First-principles data

Calculations on the (100) surface of La2Ni2Au (Cmmm) (7.8 Å film) with HSE06 yield a vacuum work function of 3.1 eV. With HSE06, we obtain for the (10$\bar{1}$0) cobalt surface (No. 191) (11.2 Å thick) a vacuum work function of 4.4 eV. When Co (P63/mmc) is measured, the work function is 5 eV (approximate mid-value of reported values). With LDA, we obtain for a (11-20) film of La2NiCuO6 (about 11 Å thick) a vacuum work function of 6.1 eV. With PBEsol+SOC, we obtain for a (001)-cut slab of Ba$_{2}$CoN$_{2}$ (ca. 13 Å thick, in the ordered crystal's own setting, outermost N sites occupied by O) (remark: doubtful) a vacuum work function of 1.3 eV. With PBEsol, we obtain for the (100) ScRu$_{4}$Sn$_{3}$ surface (No. 139) (11.2 Å thick) a vacuum work function of 4.6 eV. Calculations on the (001) surface of MgEr2 (I4/mmm) (13.2 Å film) with PBEsol yield a vacuum work function of 2.9 eV. Calculations on the (10$\bar{1}$1) Rh$_{4}$Cu surface (No. 166) (4.6 Å thick) with r²SCAN yield a vacuum work function of 4.9 eV. With HSE06, we obtain for the (11$\bar{2}$0) Ti$_{4}$CuGaN$_{2}$ surface (No. 187) (5.9 Å thick) a vacuum work function of 3.2 eV.